Computed values

r2SCAN+rVV10 gives hexagonal indium selenide (In2Se) (P6_3/mmc) an average interband contribution to Im(ε) in the 800–2500 nm range of 10. DFT (r2SCAN) predicts that V2RhPt (P4/mmm) has a stiffness coefficient c11 of 301 GPa, a stiffness coefficient c12 of 197 GPa, a stiffness coefficient c13 of 154 GPa, a stiffness coefficient c33 of 408 GPa, a stiffness coefficient c44 of 142 GPa and a stiffness coefficient c66 of 193 GPa.